DFT results

## rhombohedral intermetallic Mg4Pt3Au in R-3m
r2SCAN meta-GGA results
interband ε2 (3 eV): 6.1
interband ε2 (5 eV): 3.6

## hexagonal Lu6MoSb2 (lutetium molybdenum antimonide) in P-62m
r2SCAN+rVV10 results
interband ε2 (3 eV): 10
interband ε2 (5 eV): 9.0

## trigonal Ba2LaTe3 (barium lanthanum telluride) in P-3m1
r2SCAN+rVV10 results
interband ε2 (3 eV): 3.4
interband ε2 (5 eV): 6.7

## orthorhombic intermetallic La3Zn2In in Cmmm
r2SCAN meta-GGA results
interband ε2 (0.5 eV): 41
interband ε2 (0.75 eV): 28
interband ε2 (1 eV): 39
interband ε2 (1.25 eV): 35
interband ε2 (1.5 eV): 29
interband ε2 (2 eV): 21